Computed values

Crystal & Space group & Case & Theory & Remark & Result \\
\hline
P₄V & C2/c & biaxially strained by +1.5% in the (100) plane, cell otherwise fixed & r2SCAN & doubtful & strain energy 5.771 meV per atom \\
Al₂HgPo₄ & I4̄ & biaxially strained by +2% in the (001) plane & GAM & - & strain energy 2.205 meV per atom; average of the two in-plane principal stresses (tension taken as positive) 0.461 GPa \\
SrTi3O7 & P21/m & -1% uniaxial strain along [100] & rigid-ion Morse (force field) & - & strain energy 0.530 meV per atom; σ_uniaxial (tensile > 0) -1.331 GPa \\
C₃Cr₂Hf₂ & R3m & biaxially strained by -1% in the (101̄0) plane & PET-OMat-S (machine-learned potential) & - & strain energy 2.339 meV per atom; average of the two in-plane principal stresses (tension taken as positive) -3.366 GPa \\
Ni₇Pt & P6̄m2 & biaxially strained by -2.4% in the (0001) plane & MEAM (force field) & - & strain energy 18.98 meV per atom; average of the two in-plane principal stresses (tension taken as positive) -11.76 GPa \\
Cu₂O₄ScY & P3̄m1 & biaxially strained by -1.2% in the (0001) plane & PBEsol & - & strain energy 2.842 meV per atom; average of the two in-plane principal stresses (tension taken as positive) -2.521 GPa \\
Cd4SSe2Te & P-4m2 & -0.5% uniaxial strain along [001] & PET-OMAD-S+D3(BJ) (machine-learned potential) & - & strain energy 0.050 meV per atom; σ_uniaxial (tensile > 0) -0.112 GPa \\
Cd₂Hg₄S₃Se₃ & P3m1 & biaxially strained by +2.4% in the (0001) plane & r2SCAN & - & strain energy 8.276 meV per atom; average of the two in-plane principal stresses (tension taken as positive) 2.027 GPa \\
CuAu-type IrNb & - & -2% uniaxial deformation along [001] & PBEsol & doubtful & strain energy 7.302 meV per atom \\
COTe & R3m & +2% [112̄0] uniaxial strain, lateral dimensions fixed & vdW-DF-cx & - & strain energy 0.003 meV per atom; σ_uniaxial (tensile > 0) 0.142 GPa \\
Hf₃Ru₄Zn & R3̄m & biaxially strained by +3% in the (0001) plane, cell otherwise fixed & r2SCAN & doubtful & strain energy 38.93 meV per atom \\
ordered In₀.₄Ga₀.₆N & R3m & +0.5% uniaxial deformation along [112̄0] & GFN1-xTB (tight binding) & - & strain energy 0.121 meV per atom; σ_uniaxial (tensile > 0) 0.553 GPa \\